{"formula": "compacted amorphous SiO2", "case": "one CH4 molecule, closest guest–host pair H···O at 2.18 Å, in one cell's bottleneck, bounded by a ring of 10 Si plus 10 O and centred 2.04 Å from the nearest atom of the glass without the guest", "xc": "transition-state theory on r2SCAN+rVV10", "remark": "not checked against measurements; the glass is a bond-switching model; uncertain by an order of magnitude or more; a real film may be far more permeable", "log10 of the permeability in mol/(m s Pa) (that cell's, dilute gas, 25 °C)": -51.7, "log10 of the permeability in mol/(m s Pa) (that cell's, dilute gas, 200 °C)": -38.3, "log10 of the permeability in mol/(m s Pa) (that cell's, dilute gas, 400 °C)": -31.4, "log10 of the permeability in mol/(m s Pa) (that cell's, dilute gas, 900 °C)": -24.4}
{"formula": "porous organosilicate glass (SiCOH) with two methyl groups to three Si (modelled as Si27C18O45H54)", "case": "one H2 molecule, at one cell's bottleneck, centred 2.56 Å from the nearest atom of the undisturbed glass, closest contact H to H 2.64 Å", "xc": "transition-state theory on r2SCAN+rVV10", "remark": "not checked against measurements; the glass is a bond-switching model; may be far too high, as there is hardly a barrier; uncertain by an order of magnitude or more; a real film may be far more permeable", "log10 of the permeability in mol/(m s Pa) (that cell's, dilute gas, 25 °C)": -11.4, "log10 of the permeability in mol/(m s Pa) (that cell's, dilute gas, 200 °C)": -11.4, "log10 of the permeability in mol/(m s Pa) (that cell's, dilute gas, 400 °C)": -11.3}